[r2SCAN+rVV10] pristine monoclinic ZrO2(-111), surface O atom (bonded to 2 Zr, and to Co of the adsorbate; level with the adsorbate-free surface's top heavy atom) beside reacted dicobalt hexacarbonyl tert-butylacetylene (rearranged), coverage 0.75 per nm² (remark: other products may be lower): minimum O–Zr bond length = 2.06 Å, maximum O–Zr bond length = 2.08 Å, O–Co(ads) bond length = 1.95 Å